First-principles data

1. tetragonal Ta2Se (space group P4/nmm, tetragonal), Ag-for-Ta substitution (Ag_Ta) (13-fold site), on 1 of 16 sublattice sites: rev-vdW-DF2 electronic DOS in a window of about ±0.4 eV centered on the Fermi energy 0.488 states/eV per atom
2. Mg2Mo3O8 (space group P63mc), Cd substituting for Mo, 1 in 6: GGA-PBEsol (remark: doubtful: this method may have relaxed the cell to another structure than the given one) electronic DOS in a window of about ±0.4 eV centered on the Fermi energy 0.094 states/eV per atom
3. Cs4BaCaCl4IBr3 (space group Amm2): PBE0 (remark: doubtful: it includes the strain energy of another functional's geometry) mixing enthalpy with respect to Amm2 Cs4Ca2Cl4IBr3 and Amm2 Cs4Ba2Cl4IBr3 -2.930 meV per atom
4. tetragonal SrMg2InGe (space group I4mm, tetragonal), Pb-for-Mg substitution (Pb_Mg), on 1 of 10 sublattice sites: MACE-MPA-0 (machine-learned potential) substitution energy 0.55 eV
5. trigonal Sr2Ni3 (space group P-3m1, trigonal): MACE-MPA-0 (machine-learned potential) bulk modulus 53 GPa
6. tetragonal Zn4S2SeTe (space group I-4, tetragonal), Sb-for-Se substitution (Sb_Se), on 1 of 5 sublattice sites: LDA net magnetic moment of the simulation cell (spin only) 0.930 μ_B, maximum local spin moment 0.174 μ_B
7. tetragonal Sr2CaBN3 (space group P4/mmm, tetragonal): HISS calculated E_g (direct) 2.131 eV
8. monoclinic In5Al3As8 (space group Pm, monoclinic), neutral vacant As site (Vac_As) (site 8 of 8), cell size N_atoms = 32: HSE (remark: doubtful) net magnetic moment of the simulation cell (spin only) 0.500 μ_B, maximum local spin moment 0.035 μ_B
9. monoclinic NiAg2Cu2Al5 (space group Cm, monoclinic): HSE cell volume per atom 15.1 Å3/atom
10. WCr2, (10-10) film, about 8 Å thick: HISS electronic DOS in a window of about ±0.2 eV centered on the Fermi energy 0.540 states/eV per atom
11. CsF2 (space group I4/mmm), (001) surface, 7.1 Å film: HSE (remark: doubtful: it includes the strain energy of another functional's geometry) surface energy 0.22 J m-2
12. monoclinic Li2SnGeS4 (space group Cm, monoclinic), Sb-for-Ge substitution (Sb_Ge), on 1 of 4 sublattice sites: GGA-PBEsol substitution energy 1.76 eV
13. rhombohedral AgCu (space group R-3m, rhombohedral), (11-20) face, slab thickness = 4.1 Å: vdW-DF-cx electronic DOS in a window of about ±0.2 eV centered on the Fermi energy 0.280 states/eV per atom
14. orthorhombic Rh2InP (space group Pmmn, orthorhombic), neutral Rh-on-In antisite defect (Rh_In), cell size N_atoms = 32: r²SCAN+SOC electronic DOS in a window of about ±0.4 eV centered on the Fermi energy 0.406 states/eV per atom
15. hcp tin (space group P63/mmc, hexagonal), (0001) face, slab thickness = 10.6 Å: r²SCAN (remark: doubtful: it includes the strain energy of another functional's geometry) surface energy 0.29 J m-2 [lab value: Sn (I41/amd): mean surface energy 0.68 J/m² (solid at melting point)]
16. ZrTiNi4Si12 (space group C2/m): r²SCAN cell volume per atom 14.4 Å3/atom
17. hexagonal Lu3NiGa2Ge3 (space group P-62m, hexagonal): PBEsol+DMFT calculated electronic band gap 0.00 eV
18. Sc4Sb2AsTe (space group P2/m), Bi substituting for As, 1 in 4: r²SCAN+SOC (remark: doubtful: it includes the strain energy of another functional's geometry) substitution energy 1.43 eV
19. K3Ag2AuAs2 (space group C2/m): GGA-PBEsol bulk modulus 27 GPa
20. ZrSn2Se6, sheet: LDA ionisation energy 6.32 eV
21. Te3As4 (space group C2/m), neutral As interstitial, 42-atom cell, As-rich: PBEsol+D3 (remark: doubtful: it includes the strain energy of another functional's geometry) formation energy E_f 1.12 eV
22. orthorhombic Sr2IrPt3Ge4 (space group C222, orthorhombic), Ba-for-Sr substitution (Ba_Sr), on 1 of 6 sublattice sites: r²SCAN unit cell dimension a 6.095 angstrom, cell parameter along the b axis 6.098 angstrom, length of lattice vector c 10.48 angstrom, mean dopant–neighbour distance over the 16 closest atoms 3.374 angstrom, relative change in volume per atom 1.136 %
23. orthorhombic IrCo6Ni5 (space group Cmmm, orthorhombic), Cu-for-Co substitution (Cu_Co) (next to 4 Co, 2 Ir and 6 Ni), on 1 of 18 sublattice sites: r²SCAN+rVV10 electronic DOS in a window of about ±0.4 eV centered on the Fermi energy 0.859 states/eV per atom, spin polarization ratio near the Fermi energy -63.33 %, net magnetic moment of the simulation cell (spin only) 45.75 μ_B, maximum local spin moment 2.039 μ_B
24. cubic TiCoNiAl (space group F-43m, cubic), Pt-for-Co substitution (Pt_Co), on 1 of 8 sublattice sites: r²SCAN (remark: doubtful: the cells may be in different spin or electronic states, so their differences needn't come from the stated change) electronic DOS in a window of about ±0.4 eV centered on the Fermi energy 0.434 states/eV per atom
25. tetragonal AgZn2MnS4 (space group I-42m, tetragonal), Se-for-S substitution (Se_S), on 1 of 16 sublattice sites: LDA electronic DOS in a window of about ±0.4 eV centered on the Fermi energy 0.281 states/eV per atom, spin polarization ratio near the Fermi energy 98.33 %, net magnetic moment of the simulation cell (spin only) 16 μ_B, maximum local spin moment 3.655 μ_B
26. hexagonal HNiOCl (space group P63mc, hexagonal), (11-20) face, slab thickness = 5.0 Å: PBEsol+DMFT long-time d-shell moment in the paramagnet (maximum over sites) 1.888 μ_B, largest instantaneous d-shell moment m_inst 1.918 μ_B
27. orthorhombic Cs2Sb (space group Pnma, orthorhombic), neutral vacant Sb site (Vac_Sb) (11-fold site), cell size N_atoms = 48: HSE calculated largest eigenvalue gap in the neighborhood of the Fermi level 0.443 eV, net magnetic moment of the simulation cell (spin only) 1 μ_B
28. Sc3ZnN (space group R-3c): GGA-PBEsol cell volume per atom 16.3 Å3/atom
29. L21 Co2FeAl, Mn-for-Co substitution (Mn_Co), on 1 of 16 sublattice sites: r²SCAN electronic DOS in a window of about ±0.4 eV centered on the Fermi energy 0.297 states/eV per atom, spin polarization ratio near the Fermi energy 17.79 %, net magnetic moment of the simulation cell (spin only) 44 μ_B, maximum local spin moment 3.349 μ_B
30. CaSb (space group P63/mmc): HSE cell volume per atom 32.6 Å3/atom
31. tetragonal MgLa2Pt3Sn4 (space group P-4m2, tetragonal), neutral vacant La site (Vac_La), 30-atom host supercell, chemical potentials taken from the elemental phases: GGA-PBEsol (remark: doubtful) formation energy E_f 4.30 eV
32. triclinic Pb2Sn2S3Te (space group P-1, triclinic), (100) face, slab thickness = 20.7 Å: PET-OMAD-S (machine-learned potential) (remark: doubtful: the cells may differ in a second way, such as a distortion that only some of them made, so their differences needn't come from the stated change) surface energy 0.45 J m-2